crystal  symmetry  case  method  remark  result  lab value
Tl₃NbO₄  Imm2, no. 44  -  r²SCANh  -  magnetization M 0.0 Bohr magnetons per atom  -
chalcopyrite cadmium tin phosphide  -  -  strained cells' levels (r²SCAN, without spin-orbit coupling)  -  hole deformation potential 1.4 eV  -
stannite-type copper cadmium tin sulfide  -  -  DFT-r2SCAN  -  modulus of rigidity 26 GPa; Young's modulus 69 GPa  -
Hf₄PdCu (0 0 1) surface  Cmmm, no. 65  -  DFT-r2SCAN  -  E_surf 2.0 J/m²  -
NiGaSn  F4̄3m, no. 216  -  DFT-PBEsol  -  mean atomic volume 17 Å3/atom  -
Cu₂Al₂TeS₃  C2, no. 5  bands: hse06, direction: fastest, kelvin: 300, field: 100, length: 50, height: 0.1  ensemble Monte Carlo (on r²SCAN's valleys corrected by HSE06, with an input set by hand)  with an input chosen by hand  longitudinal electron mobility (∥ E, Monte Carlo) 600 cm²/Vs  -
wurtzite gallium arsenide  P6₃mc, no. 186  -  r²SCAN+rVV10  -  B_0 75 GPa  GaAs (zincblende, F-43m): bulk modulus 77 GPa
CuBC4N4  P-43m  -  r²SCAN+rVV10  -  frequency of the softest optical mode at the Brillouin-zone center 76 cm⁻¹; maximum phonon frequency ω_max at Γ (with NAC) 2318 cm⁻¹  -
CuGaTeS (2 0 1̄) surface  Cc, no. 9  -  DFT-r2SCAN  -  E_surf 0.4 J/m²  -
Mg₃MnNi₈  R3m, no. 160  -  DFT-r2SCAN  -  crystallographic density D_x 6.55 g/cm^3; energy relative to the most stable decomposition products 24 meV atom⁻¹; cohesion energy 3.96 eV atom⁻¹; DOS at the Fermi level 0.74 per eV per atom  -
natisite-type lithium titanium silicate  -  -  r²SCAN+U  -  modulus of rigidity 69 GPa; Young's modulus 171 GPa  -
InSiS₃  P1, no. 1  -  r²SCAN+rVV10  -  formation energy per atom -0.7 eV atom⁻¹  -
Sr2Ag3  Cmcm  -  DFT-r2SCAN  -  crystallographic density D_x 5.74 g/cm^3; energy relative to the most stable decomposition products 17 meV atom⁻¹; cohesion energy 2.71 eV atom⁻¹; DOS at the Fermi level 0.46 per eV per atom  -
MgPo (magnesium polonide)  F4̄3m, no. 216  -  DFT-r2SCAN  -  mean atomic volume 37 Å3/atom  -
ZnIn₂SnN₄ (1 0 2) surface  I4̄2m, no. 121  -  DFT-r2SCAN  -  E_surf 1.6 J/m²  -
Mo2Ga2C  P63/mmc  -  DFT-r2SCAN  -  modulus of rigidity 94 GPa; Young's modulus 237 GPa  -
Na₂MgTe₂  Ibam, no. 72  -  r²SCAN+rVV10  -  B_0 22 GPa  -
Fe₂Ni₅Ga  Fmmm, no. 69  -  DFT-r2SCAN  -  B_0 197 GPa  -
Ag₅InSn  P2₁/m, no. 11  -  DFT-r2SCAN  -  lowest principal value of ρ_e-ph at 300 K from the r2SCAN functional 8.35 μΩ-cm; ratio of the largest to the smallest principal resistivity calculated with r2SCAN 1.57; electrical resistivity due to phonon scattering at 77 K, calculated with Ziman's formula and the r2SCAN functional 2.35 μΩ-cm; r2SCAN phonon-limited TCR at 300 K 0.342 % per K; Drude momentum relaxation time at T = 300 K calculated with r²SCAN 11.4 fs; r2SCAN plasma frequency 6.28 eV  -
alpha-calcium pentafluoroaluminate (1 0 2̄) surface  -  -  DFT-r2SCAN  -  E_surf 0.6 J/m²  -
Ba4Nb14O23  Cmmm  -  r²SCAN, from the Fermi surface  -  directionally averaged Drude plasma energy 1.96 eV  -
Sc2UO6  P42/mnm  -  DFT-r2SCAN  -  maximum directional lattice thermal conductivity at 300 K from the Boltzmann transport equation with r2SCAN 8.98 W/(m·K)  -
BiSc₄Te₃  R3m, no. 160  -  r²SCAN+rVV10  -  mean atomic volume 26 Å3/atom  -
ilmenite-type cadmium titanate  -  -  r²SCAN with the gap of HSE06, with independent particles  -  largest principal refractive index in the long-wavelength limit 2.21; E_0 (Wemple-DiDomenico model) 8.1 eV  -